1. beta-Si3N4 (P63/m, No. 176), magnesium–titanium defect pair (MgSi–TiSi), charge -1, spin 1/2, about C1 symmetry, nucleus: Si with 4 N at 1.72 to 1.74 Å, 1.74 Å from the atom with the most spin, the higher in isotropic coupling's size of 2 such: r2SCAN on HSE06 geometries spin density integrated over the atom's Voronoi cell -0.001 electrons
2. 2H-AlN, gallium–titanium defect pair (GaAl–TiAl), charge 0, spin 1/2, about C1 symmetry, nucleus: Ti with 4 N at 1.96 to 2.05 Å, part of the defect and with the most spin: DD-PBE0 on HSE06 geometries spin density integrated over the atom's Voronoi cell 0.870 electrons
3. hexagonal La2O3 (P-3m1, No. 164), fluorine–silicon defect pair (FO–SiLa), charge +1, spin 1/2, on the O site with 6 La at a mean 2.73 Å, about C1 symmetry, nucleus: Si with 4 O at 1.65 to 1.68 Å, part of the defect, 3.97 Å from the atom with the most spin: HSE06 hybrid DFT (remark: this charge is never the stable one; the cell is far too small for this state) spin density integrated over the atom's Voronoi cell 0.004 electrons, atomic s spin population ρs (PAW sphere) 0.002 electrons, spin-up minus spin-down p occupation in the atom's PAW sphere 0.001 electrons, d-projected spin magnetization within the atom's PAW sphere 0.001 electrons
4. diamond cubic Si, rhodium interstitial (Rh_{i}), charge +1, spin 1, about Td symmetry, nucleus: Si with 4 Si at 2.36 to 2.40 Å and 1 Rh at 2.75 Å, 2.75 Å from the atom with the most spin, mean of 6 alike: DD-PBE0 on HSE06 geometries spin density integrated over the atom's Voronoi cell 0.031 electrons
5. zinc-blende GaAs (F-43m, No. 216), nitrogen–silicon defect pair (NAs–SiGa), charge 0, spin 1/2, about Cs symmetry, nucleus: Ga with 1 N at 2.14 Å and 3 As at 2.49 to 2.52 Å, 3.3 Å from the atom with the most spin: PBEsol on HSE06 geometries (remark: this charge is never the stable one; probably depends on the cell's size) spin density integrated over the atom's Voronoi cell 0.026 electrons
6. 4H-SiC (P63mc), Sc on Si's site next to interstitial O, 4H polytype, charge +1, spin 1, on the quasi-cubic site of Si, about C1 symmetry, nucleus: Si with 1 O at 1.68 Å and 3 C at 1.84 to 1.86 Å, 2.63 Å from the atom with the most spin: PBEsol on HSE06 geometries (remark: the ground state is unsure) spin density integrated over the atom's Voronoi cell 0.013 electrons
7. zinc-blende GaP, silicon at the phosphorus position (SiP), charge 0, spin 1/2, about Cs symmetry, nucleus: Si with 4 Ga at 2.36 to 2.45 Å, part of the defect and with the most spin: HSE06 hybrid DFT (remark: probably depends on the cell's size; sensitive to the k-mesh) spin density integrated over the atom's Voronoi cell 0.218 electrons, atomic s spin population ρs (PAW sphere) 0.002 electrons, spin-up minus spin-down p occupation in the atom's PAW sphere 0.092 electrons, d-projected spin magnetization within the atom's PAW sphere 0.003 electrons
8. c-BN, vanadium at the boron position, charge -1, spin 3/2, about C3v symmetry, nucleus: V with 4 N at 1.85 to 1.86 Å, part of the defect and with the most spin: HSE06 hybrid DFT spin density integrated over the atom's Voronoi cell 2.245 electrons, atomic s spin population ρs (PAW sphere) 0.018 electrons, spin-up minus spin-down p occupation in the atom's PAW sphere 0.047 electrons, d-projected spin magnetization within the atom's PAW sphere 2.201 electrons
9. rutile SnO2 (P42/mnm, No. 136), nickel at the tin position (NiSn), charge -1, spin 3/2, about D2h symmetry, nucleus: Sn with 6 O at 2.06 to 2.07 Å, 5.74 Å from the atom with the most spin, mean of 8 alike: HSE06 hybrid DFT (remark: the ground state is unsure) spin density integrated over the atom's Voronoi cell 0.000 electrons
10. cubic Y2O3 (Ia-3), Hf on Y's site next to Hf on Y's site, charge -1, spin 1/2, on the Y site with 6 O at a mean 2.28 Å and the Y site with 6 O at a mean 2.28 Å, about C1 symmetry, nucleus: Hf with 6 O at 2.01 to 2.20 Å, part of the defect, 3.45 Å from the atom with the most spin: DD-PBE0 on HSE06 geometries spin density integrated over the atom's Voronoi cell 0.001 electrons
11. monoclinic HfO2, niobium–vacancy defect pair (NbHf–VO), charge 0, spin 1/2, on the O site with 4 Hf at a mean 2.20 Å, about C1 symmetry, nucleus: Hf with 6 O at 2.06 to 2.19 Å, 3.35 Å from the atom with the most spin: PBEsol on HSE06 geometries spin density integrated over the atom's Voronoi cell 0.015 electrons
12. diamond-cubic Ge (Fd-3m), interstitial Zn, at the measured lattice, charge +1, spin 1/2, about Td symmetry, nucleus: Ge with 4 Ge at 2.44 to 2.45 Å, 10.11 Å from the atom with the most spin, mean of 12 alike: r2SCAN on HSE06 geometries (remark: probably depends on the cell's size) spin density integrated over the atom's Voronoi cell 0.005 electrons
13. α-quartz SiO2 (P3221), Zr on Si's site next to interstitial Na, charge 0, spin 1/2, about C1 symmetry, nucleus: Si with 4 O at 1.58 to 1.63 Å, 3.32 Å from the atom with the most spin: PBEsol on HSE06 geometries (remark: this charge is never the stable one) spin density integrated over the atom's Voronoi cell 0.002 electrons
14. zinc-blende SiGe, cadmium at the silicon position (CdSi), an ordered alloy, charge -1, spin 1/2, about Cs symmetry, nucleus: Si with 4 Ge at 2.40 Å, 5.95 Å from the atom with the most spin, mean of 2 alike: HSE06 hybrid DFT (remark: sensitive to the k-mesh) spin density integrated over the atom's Voronoi cell 0.016 electrons, atomic s spin population ρs (PAW sphere) 0.001 electrons, spin-up minus spin-down p occupation in the atom's PAW sphere 0.006 electrons, d-projected spin magnetization within the atom's PAW sphere 0.001 electrons
15. zinc-blende InP (F-43m, No. 216), iron at the indium position (FeIn), charge -1, spin 2, about D2d symmetry, nucleus: In with 4 P at 2.54 to 2.57 Å, 4.13 Å from the atom with the most spin, mean of 8 alike: DD-PBE0 on HSE06 geometries spin density integrated over the atom's Voronoi cell 0.009 electrons
16. HfSiO4 (I41/amd), Cu on Hf's site, charge 0, spin 3/2, about Cs symmetry, nucleus: Si with 4 O at 1.57 to 1.67 Å, 3.49 Å from the atom with the most spin: DD-PBE0 on HSE06 geometries (remark: a lower, rearranged state exists; the ground state is unsure) spin density integrated over the atom's Voronoi cell -0.014 electrons
17. C (Fd-3m, No. 227), nitrogen–vacancy defect pair (NC–VC), charge 0, spin 1/2, about Cs symmetry, nucleus: C with 4 C at 1.53 to 1.55 Å, 4.41 Å from the atom with the most spin: r2SCAN on HSE06 geometries (remark: may be spin-contaminated) spin density integrated over the atom's Voronoi cell -0.034 electrons
18. Si2N2O (Cmc21, No. 36), nitrogen–nitrogen defect pair (NO–NO), charge +1, spin 1/2, about Cs symmetry, nucleus: Si with 1 O at 1.62 Å and 3 N at 1.72 to 1.75 Å, 5.59 Å from the atom with the most spin, mean of 2 alike: PBEsol on HSE06 geometries spin density integrated over the atom's Voronoi cell 0.001 electrons
19. tetragonal SrTiO3, iridium at the titanium position (IrTi), charge 0, spin 1/2, about C1 symmetry, nucleus: Sr with 12 O at 2.65 to 2.87 Å, 3.38 Å from the atom with the most spin: DD-PBE0 on HSE06 geometries (remark: some of the distortion may be the host's own) spin density integrated over the atom's Voronoi cell 0.001 electrons
20. HfZrO4 (Pc, No. 7), tungsten–hydrogen defect pair (W_{Hf}–H_{i}), polar orthorhombic phase, Hf and Zr in alternate (001) planes, charge -2, spin 1/2, about C1 symmetry, nucleus: Hf with 7 O at 2.03 to 2.31 Å, 3.83 Å from the atom with the most spin: r2SCAN on HSE06 geometries spin density integrated over the atom's Voronoi cell 0.001 electrons
21. monoclinic ZrO2 (P21/c, No. 14), silicon–titanium defect pair (SiZr–TiZr), charge -1, spin 1/2, about C1 symmetry, nucleus: Ti with 7 O at 2.01 to 2.37 Å and 1 Si at 2.84 Å, part of the defect and with the most spin: PBEsol on HSE06 geometries spin density integrated over the atom's Voronoi cell 0.794 electrons
22. alpha-Al2O3, calcium–copper defect pair (Ca_{Al}–Cu_{i}), charge +1, spin 1/2, about C1 symmetry, nucleus: Cu with 6 O at 1.86 to 2.03 Å and 2 Al at 2.23 to 2.27 Å, part of the defect and with the most spin: r2SCAN on HSE06 geometries spin density integrated over the atom's Voronoi cell 0.631 electrons
23. hexagonal GeO2, aluminum–phosphorus defect pair (AlGe–PGe), charge +1, spin 1/2, about C1 symmetry, nucleus: Al with 4 O at 1.69 to 1.85 Å, part of the defect, 1.85 Å from the atom with the most spin: r2SCAN on HSE06 geometries (remark: HSE06, which gave the structure, may spread the hole too far) spin density integrated over the atom's Voronoi cell -0.014 electrons
24. ZrSiO4 (I41/amd), F on O's site next to N on O's site, charge +1, spin 1/2, about Cs symmetry, nucleus: F with 1 Si at 1.66 Å and 2 Zr at 2.34 to 2.61 Å, part of the defect, 2.61 Å from the atom with the most spin: r2SCAN on HSE06 geometries spin density integrated over the atom's Voronoi cell -0.001 electrons
25. rutile TiO2 (P42/mnm), Co on Ti's site, charge -2, spin 3/2, about D2h symmetry, nucleus: Co with 6 O at 2.05 to 2.08 Å, part of the defect and with the most spin: r2SCAN on HSE06 geometries spin density integrated over the atom's Voronoi cell 2.639 electrons